Crystal  Space group  Theory  Remark  ΔEf [eV per atom]
monoclinic ordered W0.6Mo0.4S1.4Se0.6  Cm  rVV10  -  -0.80
tetragonal SnTe3  P4/nmm  r²SCAN+SOC  doubtful: it includes the strain energy of another functional's geometry  -0.07
orthorhombic ordered FeSi1.75Ge0.25  Imm2  WC  doubtful: it includes the strain energy of another functional's geometry  -0.21
monoclinic La6P5S  C2/m  SOGGA  doubtful: it includes the strain energy of another functional's geometry  -1.65
rhombohedral Zn2HfSiO6  R3  MACE-MPA-0 (machine-learned potential)  -  -2.49
monoclinic ordered K2.5Rb0.5AuBr2  C2  r2SCAN  -  -1.46
GaAl4PAs4  Imm2  r²SCAN+D4  doubtful: it includes the strain energy of another functional's geometry  -0.59
monoclinic SrMg5Te5Se  Cm  PBEsol  -  -1.01